Computed values

Crystal & Symmetry & Case & Functional & Result \\
\hline
ZnAlAsSe & R3m & - & HSE06+D3 & volume per atom 22.1 Å3/atom \\
hexagonal Sc₄SbS₃ & P6₃/mmc & (202̄3) surface & r²SCAN & E_surf 0.94 J/m^2 \\
rhombohedral B₆P & R3̄m & - & HSE & calculated lowest direct bandgap 3.49 eV \\
orthorhombic AuAlSeS & I2₁2₁2₁ & - & r²SCAN & magnetization M 0.00 μB per atom \\